First-principles data

At the ωB97X-D3(BJ) level, the product complex of the gas-phase reaction Al(CH3)3 + Si(OCH3)(OSiH3)3 → Al(CH3O)(CH3)2 + Si(CH3)(OSiH3)3 (singlet; second reactant: a molecular model of a methoxy group; surface modeled: silica) shows an entropy at 298 K and 1 bar relative to the separated reactants of -238.4 J/(mol K), a Al-O distance (additional bond between the two reactants) of 1.95 Å, a Al-O Mayer bond order (additional bond between the two reactants) of 0.47 and a total Hirshfeld charge on the first reactant's atoms of 0.01 e.

According to ωB97X-D3(BJ), the MoO2(C2H5)F···Al(C2H5)2F product complex formed by gas-phase ligand exchange between MoO2F2 and Al(C2H5)3 (singlet state) has an entropy at 298 K and 1 bar relative to the separated reactants of -190.1 J/(mol K), a O-Al distance (additional bond between the two reactants) of 1.91 Å, a O-Al Mayer bond order (additional bond between the two reactants) of 0.56 and a total Hirshfeld charge on the first reactant's atoms of -0.12 e.

At the ωB97X-D3(BJ) level, the complex between the products Ru(NH2NH)F4 and HF of the gas-phase RuF5 + N2H4 protolysis (quartet state) (remark: spin-contaminated) shows an entropy at 298 K and 1 bar relative to the separated reactants of -133.8 J/(mol K), a total Hirshfeld charge on the first reactant's atoms of -0.47 e and a net spin population on the first reactant's atoms of 3.49.

At the ωB97X-D3(BJ) level, the reactant complex of the gas-phase oxidative addition WCp2 + Si2H6 → W(SiH3)2Cp2 (triplet electronic state) shows an entropy at 298 K and 1 bar relative to the separated reactants of -137.0 J/(mol K), a total Hirshfeld charge on the first reactant's atoms of 0.04 e and a net spin population on the first reactant's atoms of 1.96.

According to ωB97X-D3(BJ), the product complex of the gas-phase ligand exchange TaCl5 + Al(C2H5)3 → Ta(C2H5)Cl4 + Al(C2H5)2Cl (singlet) has an entropy at 298 K and 1 bar relative to the separated reactants of -188.8 J/(mol K), a Cl-Al distance (additional bond between the two reactants) of 2.30 Å, a Cl-Al Mayer bond order (additional bond between the two reactants) of 0.60 and a total Hirshfeld charge on the first reactant's atoms of 0.07 e.

According to ωB97X-D3(BJ), the gas-phase adduct of RhCl(CO)2 with Si2H6 preceding the silylation step that forms Rh(SiH3)(CO)2 and SiH3Cl (singlet state) has an entropy at 298 K and 1 bar relative to the separated reactants of -158.0 J/(mol K), a Rh-H distance (additional bond between the two reactants) of 1.70 Å, a Rh-H Mayer bond order (additional bond between the two reactants) of 0.40 and a total Hirshfeld charge on the first reactant's atoms of -0.02 e.

At the ωB97X-D3(BJ) level, the reactant complex of the gas-phase protolysis Ru(dmpd)2 + HCOOH → Ru(HCOO)(dmpd) + Hdmpd (singlet; Hdmpd: 2,4-dimethyl-1,3-pentadiene, dmpd: 2,4-dimethylpentadienyl) shows an entropy at 298 K and 1 bar relative to the separated reactants of -148.9 J/(mol K) and a total Hirshfeld charge on the first reactant's atoms of 0.06 e.

According to ωB97X-D3(BJ), the reactant complex of the gas-phase oxidative addition Mo(CH2CHCH2)Cp(CO) + CH3OH → MoH(CH2CHCH2)(CH3O)Cp(CO) (singlet) has an entropy at 298 K and 1 bar relative to the separated reactants of -170.4 J/(mol K) and a total Hirshfeld charge on the first reactant's atoms of -0.18 e.

According to ωB97X-D3(BJ), the gas-phase encounter complex of WF6 and Si(OSiH3)3 leading to WF5 and SiF(OSiH3)3 (doublet; second reactant: a molecular model of an E′ centre, which is a threefold Si with an unpaired electron; surface modeled: silica) has an entropy at 298 K and 1 bar relative to the separated reactants of -162.1 J/(mol K), a total Hirshfeld charge on the first reactant's atoms of 0.11 e and a net spin population on the first reactant's atoms of 0.00.

At the ωB97X-D3(BJ) level, the reactant complex of the gas-phase abstraction TaI5 + SiH3 → TaI4 + SiH3I (doublet) shows an entropy at 298 K and 1 bar relative to the separated reactants of -143.7 J/(mol K), a Ta-Si distance (additional bond between the two reactants) of 3.40 Å, a Ta-Si Mayer bond order (additional bond between the two reactants) of 0.18, a Ta-H distance (additional bond between the two reactants) of 2.13 Å, a Ta-H Mayer bond order (additional bond between the two reactants) of 0.22 and a total Hirshfeld charge on the first reactant's atoms of -0.04 e.

According to ωB97X-D3(BJ), the product complex of the gas-phase silylation Al(CH3CH(CH3)O)(CH3)2 + Si2H6 → Al(CH3CH(CH3)O)(SiH3)(CH3) + SiH3CH3 (singlet state) has an entropy at 298 K and 1 bar relative to the separated reactants of -170.4 J/(mol K), a Al-Si distance (additional bond between the two reactants) of 3.10 Å, a Al-Si Mayer bond order (additional bond between the two reactants) of 0.13, a Al-H distance (additional bond between the two reactants) of 2.01 Å, a Al-H Mayer bond order (additional bond between the two reactants) of 0.19 and a total Hirshfeld charge on the first reactant's atoms of 0.00 e.

According to ωB97X-D3(BJ), the reactant complex of the gas-phase reaction HF + Si(OH)(OSiH3)3 → H2O + SiF(OSiH3)3 (singlet; second reactant: a molecular model of a lone silanol; surface modeled: silica) has an entropy at 298 K and 1 bar relative to the separated reactants of -141.6 J/(mol K) and a total Hirshfeld charge on the first reactant's atoms of -0.04 e.

According to ωB97X-D3(BJ) (ωB97X-V for some structures), the product complex of the gas-phase abstraction Ni(tmeda)Cl2 + OH → Ni(CH3N(CH3)CH2CHN(CH3)CH3)Cl2 + H2O (doublet; tmeda: tetramethylethylenediamine) (remark: spin-contaminated) has an entropy at 298 K and 1 bar relative to the separated reactants of -120.7 J/(mol K).

At the ωB97X-D3(BJ) level, the gas-phase encounter complex of C6H5NH2 and SiF(OSiH3)3 leading to HF and Si(OSiH3)3(NHC6H5) (singlet; second reactant: a molecular model of a fluoride; surface modeled: silica) shows an entropy at 298 K and 1 bar relative to the separated reactants of -180.6 J/(mol K) and a total Hirshfeld charge on the first reactant's atoms of 0.12 e.

At the ωB97X-D3(BJ) level, the complex of GaF3 with atomic hydrogen that precedes the gas-phase abstraction yielding GaF2 and HF (2S+1 = 2) shows an entropy at 298 K and 1 bar relative to the separated reactants of -77.9 J/(mol K), a Ga-H distance (additional bond between the two reactants) of 2.21 Å, a Ga-H Mayer bond order (additional bond between the two reactants) of 0.20, a total Hirshfeld charge on the first reactant's atoms of -0.15 e and a net spin population on the first reactant's atoms of 0.22.

At the ωB97X-D3(BJ) level, the TiHF3···Al(CH3)2F product complex formed by gas-phase ligand exchange between TiF4 and AlH(CH3)2 (singlet state) shows an entropy at 298 K and 1 bar relative to the separated reactants of -156.2 J/(mol K), a F-Al distance (additional bond between the two reactants) of 1.85 Å, a F-Al Mayer bond order (additional bond between the two reactants) of 0.52 and a total Hirshfeld charge on the first reactant's atoms of -0.11 e.

According to ωB97X-D3(BJ), the reactant complex of the gas-phase insertion Ru(CH3)Cp(CO)2 + SiH2 → Ru(SiH2CH3)Cp(CO)2 (singlet state) has an entropy at 298 K and 1 bar relative to the separated reactants of -158.7 J/(mol K) and a total Hirshfeld charge on the first reactant's atoms of 0.32 e.

At the ωB97X-D3(BJ) level, the reactant complex of the gas-phase abstraction Ru(EtCp)(dmpd) + H → Ru(cyclo[C(CH2CH2)CHCHCHCH])(dmpd) + H2 (doublet; dmpd: 2,4-dimethylpentadienyl) shows an entropy at 298 K and 1 bar relative to the separated reactants of -84.7 J/(mol K), a Ru-H distance (additional bond between the two reactants) of 1.59 Å, a Ru-H Mayer bond order (additional bond between the two reactants) of 0.85, a total Hirshfeld charge on the first reactant's atoms of 0.09 e and a net spin population on the first reactant's atoms of 0.95.

At the ωB97X-D3(BJ) level, the reactant complex of the gas-phase protolysis Ir(Me-amd)(CO)2 + N2H4 → Ir(NH2NH)(CO)2 + HMe-amd (singlet; HMe-amd: N,N'-dimethylacetamidine, Me-amd: N,N'-dimethylacetamidinate) shows an entropy at 298 K and 1 bar relative to the separated reactants of -154.9 J/(mol K) and a total Hirshfeld charge on the first reactant's atoms of -0.01 e.

At the ωB97X-D3(BJ) level, the entrance-channel complex of the gas-phase PtCl2(CO)2 + CH3OH → PtH(CH3O)Cl2(CO)2 oxidative addition (singlet state) shows an entropy at 298 K and 1 bar relative to the separated reactants of -132.9 J/(mol K) and a total Hirshfeld charge on the first reactant's atoms of 0.02 e.

According to ωB97X-D3(BJ), the complex of SiH4 with atomic oxygen that precedes the gas-phase abstraction yielding SiH3 and OH (triplet electronic state) has an entropy at 298 K and 1 bar relative to the separated reactants of -68.6 J/(mol K), a total Hirshfeld charge on the first reactant's atoms of -0.05 e and a net spin population on the first reactant's atoms of 0.01.

At the ωB97X-D3(BJ) level, the AlF3···SiF2 reactant complex on the gas-phase insertion pathway to Al(SiF3)F2 (singlet state) shows an entropy at 298 K and 1 bar relative to the separated reactants of -128.4 J/(mol K) and a total Hirshfeld charge on the first reactant's atoms of -0.31 e.

According to ωB97X-D3(BJ), the complex of IrF5 with SiH3F produced in the gas-phase abstraction reaction between IrF6 and SiH3 (triplet electronic state) has an entropy at 298 K and 1 bar relative to the separated reactants of -127.0 J/(mol K), a total Hirshfeld charge on the first reactant's atoms of -0.30 e and a net spin population on the first reactant's atoms of 2.00.

According to ωB97X-D3(BJ), the pre-reactive complex for the protonolysis reaction MoF5 + HCl → MoClF4 + HF in the gas phase (2S+1 = 2) has an entropy at 298 K and 1 bar relative to the separated reactants of -128.7 J/(mol K), a total Hirshfeld charge on the first reactant's atoms of -0.21 e and a net spin population on the first reactant's atoms of 0.99.